compound	space group	system	theory	remark	result
clean m-HfO$_2$(001)	-	Cl atom (bonded to Cl, and to O and Hf of the surface) of intact adsorbed Cl2, coverage 0.95 per nm²	PBEsol ΔSCF on r2SCAN+rVV10 geometries	not checked against measurements; the surface is metastable, as it has a lower form; partly dissociated, with a bond stretched by over 18%; at best metastable, as a reacted form is lower; a bond of the surface opens; less sure, as electrons probably drifted into a level that the hole pulls down	Cl 2p3/2 core-electron binding energy shift (ΔCEBE) relative to Cl bound to Cl in an isolated Cl$_2$ molecule -1.44 eV
α-quartz SiO2	P3221	N on O's site next to interstitial Na, charge +1, spin 1/2, about C1 symmetry, nucleus: Na with 5 O at 2.16 to 2.53 Å and 1 N at 2.43 Å, part of the defect, 2.43 Å from the atom with the most spin	HSE06	the isotropic part lacks core polarization	²³Na isotropic hyperfine coupling constant -4.74 MHz; anisotropic ²³Na hyperfine constant b (A∥ = a + 2b) 0.71 MHz